| Crystal | Symmetry | Case | Theory | Lowest zone-center optical phonon frequency (negative if imaginary) [cm⁻¹] | ⟨ε∞⟩ | Isotropically averaged refractive index n(λ → ∞) |
|---|---|---|---|---|---|---|
| Cu2ZnCdV2O8 | C2/m | +4.5% biaxial strain in the (001) plane, other dimensions held | r2SCAN | 25.38 | 5.758 | 2.400 |